DFT results

Cr3Ge2 (chromium germanide) (space group P-6m2, hexagonal) by PBEsol -> mean density of states in a window of roughly ±0.2 eV centred on EF 0.694 states/eV per atom, GH 72.02 GPa, modulus of elasticity (Hill average) 192.4 GPa, C11 304.2 GPa, C12 174.2 GPa, C13 107.7 GPa